Within DFT-PBE, WVS4 (P-6m2) (-1% uniaxial strain along [1-100]) is found to have a density of electronic states g(E) within roughly 0.2 eV on either side of the Fermi level of 0.281 states/eV per atom, a spin polarisation near the Fermi level of -38.04 % and a max. atomic spin moment m_s of 0.792 μB.
WMoN3F3 (Cm) was studied in rev-vdW-DF2, where its density of electronic states g(E) within roughly 0.2 eV on either side of the Fermi level equals 0.395 states/eV per atom.
A free-standing 2D crystal of NbO2 (-0.5% biaxial strain in its plane) was studied in DFT-PBE, where its density of electronic states g(E) within roughly 0.2 eV on either side of the Fermi level equals 0.780 states/eV per atom, its strain energy per atom equals 1.407 meV per atom and its average in-plane stress σ_2D (+ tensile, − compressive) equals -1.420 N/m.
Within DFT (LDA), Ga2S2Se (P-3m1, no. 164) (on the lattice of Sc2S2Se) is found to have a density of electronic states g(E) within roughly 0.2 eV on either side of the Fermi level of 0.517 states/eV per atom.
Within revPBE+D3(BJ), Ga-II (I-43d, no. 220) (+1% biaxial strain in the (111) plane, other dimensions held) is found to have a density of electronic states g(E) within roughly 0.2 eV on either side of the Fermi level of 0.406 states/eV per atom.
Cu2CdSn (P-6m2) (-1.2% biaxial strain in the (11-20) plane) was studied in DFT-PBE, where its density of electronic states g(E) within roughly 0.2 eV on either side of the Fermi level equals 0.462 states/eV per atom, its Fermi velocity averaged over the Fermi surface equals 9.515 10⁵ m/s and its half-trace of the in-plane stress tensor (compression negative) equals -0.757 GPa.
Within WC, CdS2Sn (P4/mmm, no. 123) is found to have a density of electronic states g(E) within roughly 0.2 eV on either side of the Fermi level of 0.189 states/eV per atom.
Within PBE+D3(BJ), AgZn (R-3m) is found to have a density of electronic states g(E) within roughly 0.2 eV on either side of the Fermi level of 0.286 states/eV per atom and a relative energy E_rel vs. the CsCl-type polymorph of 23.66 meV per atom.
Within DFT (r2SCAN), LaRu2Si2 (I4/mmm, no. 139) is found to have a density of electronic states g(E) within roughly 0.2 eV on either side of the Fermi level of 0.413 states/eV per atom.
Within DFT (LDA), CoCuGa3 (P3m1, no. 156) is found to have a density of electronic states g(E) within roughly 0.2 eV on either side of the Fermi level of 0.294 states/eV per atom.
Au3Si (Fm-3m, no. 225) was studied in WC, where its density of electronic states g(E) within roughly 0.2 eV on either side of the Fermi level equals 0.184 states/eV per atom and its Fermi velocity averaged over the Fermi surface equals 11.62 10⁵ m/s.
WC-type NNb (+1% uniaxial strain along [1-100]) was studied in DFT (r2SCAN), where its density of electronic states g(E) within roughly 0.2 eV on either side of the Fermi level equals 0.084 states/eV per atom, its strain energy per atom equals 1.651 meV per atom and its axial stress under uniaxial loading (tensile positive) equals 4.929 GPa.
Hf2Ti3CN4 (C2/m) (+3% biaxial strain in the (100) plane) was studied in DFT-PBE, where its density of electronic states g(E) within roughly 0.2 eV on either side of the Fermi level equals 0.362 states/eV per atom.
Within DFT-PBE, FeInO3 (R-3c, no. 167) is found to have a density of electronic states g(E) within roughly 0.2 eV on either side of the Fermi level of 0.595 states/eV per atom, a spin polarisation near the Fermi level of -48.25 % and a max. atomic spin moment m_s of 2.115 μB.
Within DFT-PBEsol, a free-standing 2D crystal of O6ReW is found to have a density of electronic states g(E) within roughly 0.2 eV on either side of the Fermi level of 0.237 states/eV per atom.
Ag2In (P6_3/mmc, no. 194) was studied in DFT-PBEsol, where its density of electronic states g(E) within roughly 0.2 eV on either side of the Fermi level equals 0.228 states/eV per atom.